First-principles data

DFT (PBEsol) run on TiZr₂S₆, isolated sheet, +2.4% in-plane uniaxial strain perpendicular to the shortest lattice vector finished: in-plane lateral strain = -0.409 %
r2SCAN meta-GGA run on W2SSe3, sheet, +0.8% uniaxial strain in its plane, at right angles to a shortest lattice vector finished: in-plane lateral strain = -0.161 %
DFT (PBE) run on B₂PN, isolated sheet, uniaxial ε = +1.6% along the shortest lattice translation finished: in-plane lateral strain = -0.381 %
DFT (PBEsol) run on HfZrSn₂Se₈, isolated sheet, -2.4% in-plane uniaxial strain perpendicular to the shortest lattice vector finished: in-plane lateral strain = 0.832 %
DFT (PBEsol) run on WMoS₄, isolated sheet, +1.5% in-plane uniaxial strain perpendicular to the shortest lattice vector finished: in-plane lateral strain = -0.307 %
DFT (PBEsol) run on HfZrSe4, sheet, -1.5% uniaxial strain along a shortest lattice vector finished: in-plane lateral strain = 0.294 %
DFT (PBE) run on HfZrSn₄S₁₂, isolated sheet, uniaxial ε = +4% along the shortest lattice translation finished: in-plane lateral strain = -1.091 %
DFT (PBEsol) run on WMoSe₄, isolated sheet, +0.75% in-plane uniaxial strain perpendicular to the shortest lattice vector finished: in-plane lateral strain = -0.140 %